## Sn3NbS7Se [No. 156], bismuth atom occupying a tin lattice site (site 3 of 3), sublattice concentration 1/9
r²SCAN+D3(BJ) results
substitution energy: 1.50 eV

## TaMo2SeS5 [Cm]
vdW-DF2 results
density of states within about 0.4 eV of the Fermi level: 0.345 states/eV per atom

## TiZrAs, slab cut parallel to the (100) plane, thickness ~8 Å, V replacing the outermost Ti atoms
DFT (PBEsol) results
work function: 3.96 eV

## Hg2SSe [No. 122]
DFT (r2SCAN) results
lattice constant a: 6.057 Å
lattice constant c: 12.09 Å